compound	space group	case	method	remark	result
zinc-blende AlSb	-	Clᵢ defect	r²SCAN+rVV10 with HSE06 band edges	a lower state may be missing; not converged with the cell's size; spin-orbit coupling matters here, and is left out	(+/−) level relative to the valence band maximum 0.59 eV; (+/−) level's depth below the conduction band minimum 1.17 eV
iPrOH adsorbed on amorphous Al2O3 with 7.2 F per nm²	-	molecular adsorption, coverage 0.90 nm⁻²	ωB97M-V//r²SCAN+rVV10	not checked against measurements; one small patch, and a learned potential made the glass; the surface is metastable, as it has a lower form	adsorbate binding energy Eb (more negative = stronger binding) -1.76 eV
Si0.5Ge0.5(100)-(2×1), with one H on each dimer atom	-	reaction Ge-H* + SiH2Cl2 → Ge-Cl* + SiH3Cl, 1.22 nm² cell, gas at 10 Pa	transition-state theory on r²SCAN+rVV10	this method missed its lab check on sticking probabilities; one random arrangement of the alloy	Arrhenius activation energy for reaction from the adsorbed state (250 °C) 1.36 eV; log10 of the forward prefactor in s⁻¹ at 250 °C, with the adsorbed state as the initial state 12.3; log k (base 10, k in s⁻¹) for the surface reaction from the adsorbed state at 250 °C -0.8; log10 of the reverse rate constant in s⁻¹ at 250 °C 1.0; log10 of the fraction of impinging molecules that react at 250 °C -14.6
the aqueous reaction HCl + Hf(NH2)3(NHHf(NH2)3) → HfCl(NH2)3 + Hf(NH2)4	-	undissociated molecules at 1 mol/L in pure water, no explicit solvent	r²SCAN-D4/SMD//B3LYP-D4	checked against only a few measurements	Gibbs free energy change for the reaction at 25 °C -112.2 kJ mol⁻¹
gaseous ZrCl4⁻	-	doublet, anion of: zirconium tetrachloride	ωB97X-D3(BJ)	-	Hirshfeld charge q(Zr) 0.35 e; Hirshfeld net atomic charge on each chlorine -0.34 e; Hirshfeld ρs(Zr) 0.84; Hirshfeld spin density on each chlorine atom 0.04
HfAu3	Pmmn	r2SCAN structure, axes a < c < b	LAK + Boltzmann transport with a constant mean free path	not checked against measurements	Δρ⊥/ρ0 (orbital, averaged over three axes, Bλ = 100 T·nm) 1.8 %; Δρ⊥/ρ0 (orbital, averaged over three axes, Bλ = 1000 T·nm) 38 %; orbital contribution to the longitudinal magnetoresistance at Bλ = 100 T nm, averaged over x, y and z 0.86 %; orbital contribution to the longitudinal magnetoresistance at Bλ = 1000 T nm, averaged over x, y and z 15 %
reaction Mo(s) + MoCl4(g) → 2 MoCl2(s)	-	-	optB88-vdW//rev-vdW-DF2	this method missed its lab check, putting depositions too far uphill	electronic reaction energy ΔEr -2.70 eV; Gibbs free energy change at 200 °C for gaseous reactants and products each at 1 bar -1.48 eV; Gibbs free energy change at 300 °C for gaseous reactants and products each at 1 bar -1.25 eV; Gibbs free energy change at 400 °C for gaseous reactants and products each at 1 bar -1.01 eV
HfO₂/SiO₂ stack on a (110)-oriented silicon substrate, with SiO₂ next to the silicon	-	interface 2, the first interface of SiO2 with HfO2	TASK	one small model of the interface; the same calculation in HSE06 missed its lab check	valence band offset, VBM of amorphous SiO₂ minus VBM of amorphous HfO₂ -0.87 eV; conduction-band discontinuity ΔEc, amorphous HfO₂ minus amorphous SiO₂ -2.31 eV
amorphous mixed oxide of indium, gallium and zinc in the atomic proportions 1:3:6	-	Ga atom (neighbours O at 1.80, 1.89 and 1.89 Å; H at 1.60 Å; nearest metal Zn at 3.04 Å; 1.6 Å from the defect) at an O vacancy holding two H (charge +2; as one H on metal and a hydroxyl; the missing O was bonded to 1 Ga and 3 Zn; nearest metals Ga at 1.7 Å, Zn at 2.0 Å, Zn at 2.1 Å, Zn at 2.4 Å and Ga at 3.3 Å)	DFT-r2SCAN	such values missed their lab check; a learned potential made the glass; includes a lasting rearrangement of the glass	C_Q (e²qQ/h) of ⁷¹Ga -19.5 MHz; η (EFG) 0.36
CaCu5-type LaCu5	P6/mmm	r2SCAN structure	DFT-PBEsol	-	ρλ along the a axis at constant λ 13.5 ×10⁻¹⁶ Ω m²; ρλ along the c axis at constant λ 6.75 ×10⁻¹⁶ Ω m²; ρλ product (constant mean free path, from the direction-averaged conductivity) 10.1 ×10⁻¹⁶ Ω m²
gas-phase reaction Al(Me-amd)(C2H5)2 → AlH(Me-amd)(C2H5) + C2H4	-	Me-amd: N,N'-dimethylacetamidinate	PBE0-D3(BJ)	the same calculation in ωB97M-V missed its lab check	reaction enthalpy at 298 K 134.0 kJ mol⁻¹; ΔrS(298 K, 1 bar) 156 J/(mol K)
reaction HfCl₂(NH₂)(g) + e⁻ → HfCl₂⁻(g) + NH₂(g)	-	-	CCSD(T)//ωB97X-D3(BJ)	not checked against measurements	thermochemical threshold at 0 K 3.13 eV
gaseous SiMe3	-	name: trimethylsilyl radical	ωB97X-D3(BJ)	-	E_ZPE 3.002 eV
reaction RhO(EtCp)* → Rh(EtCp)* + O* on Rh(111)	-	-	RPBE//rev-vdW-DF2	this method puts whole depositions too far uphill	ΔrE for separately adsorbed species -0.34 eV
rhombohedral perovskite LaAlO₃	-	(V_O–Hᵢ) defect complex, charge +1, C2 symmetry, local vibrational mode: the 2nd highest of 3	DFT-r2SCAN	the H fills the vacancy	fraction of the mode's kinetic energy localized on the defect's H atom 0.95; polar angle θ of the displacement relative to c (defect H) 89 °
hydroxylated α-cristobalite SiO₂(101) (single silanols, 4.9 OH/nm²)	-	I atom (bonded to Zr; one of 4 alike) of intact adsorbed ZrI4, 0.61 nm⁻² coverage	r²SCAN ΔSCF on r²SCAN+rVV10 geometries	not checked against measurements	I 3d5/2 core-electron binding energy shift (ΔCEBE) relative to I bound to Zr in an isolated ZrI₄ molecule -1.09 eV; initial-state contribution to the I 3d5/2 core-level shift relative to I bonded to Zr in gas-phase ZrI₄ -0.48 eV; final-state relaxation contribution to the I 3d5/2 chemical shift from iodine bonded to zirconium in the free ZrI₄ molecule -0.61 eV